Simulation summary

At the MACE-MPA-0 (machine-learned potential) level, Cs4PF in Pmn21 (+1.5% biaxial strain in the (001) plane) (remark: doubtful: it relaxed to a cell whose proportions differ from the given one's by over 8%) shows a strain energy of 2.205 meV per atom and a ⟨σ∥⟩ (tension positive) of 0.447 GPa.
According to r2SCAN, Ti3WSi2Ge2 in Pm ((001) in-plane biaxial strain of -3.6%) (remark: doubtful: the average over energy may be far from the value at the Fermi level itself, and can even change the other way) has a DOS within ~0.2 eV of EF of 0.418 states/eV per atom.
According to optB88-vdW, Y2O3 in R3m (external pressure of 2 GPa) (remark: doubtful: it includes the strain energy of another functional's geometry) has a H − H(R-3c) of 98.22 meV per atom.
At the GFN1-xTB (tight binding) level, ZrSi5N8 in Pm shows a harmonic mean of the directional hole effective masses of 2.106 m0.
According to PBEsol, NiPdCo6 in Pm has an average volume per atom of 11.0 Å³ per atom.
At the PBEsol level, AlGaIn2N4 in P3m1 ((0001) in-plane biaxial strain of -0.5%) shows a harmonic mean of the directional hole effective masses of 0.269 m0, a strain energy of 0.686 meV per atom and a ⟨σ∥⟩ (tension positive) of -1.521 GPa.
According to GLLB-SC, a two-dimensional structure of WTeSe (in the unit cell of WTeS) has a calculated min. direct gap of 1.886 eV.
According to PBEsol, Hf2ZrTiO8 in I-42m (+2% uniaxial strain along [110], other dimensions held) has a harmonic mean of the directional hole effective masses of 1.619 m0, a strain energy of 3.408 meV per atom and a uniaxial tensile stress (negative in compression) of 5.545 GPa.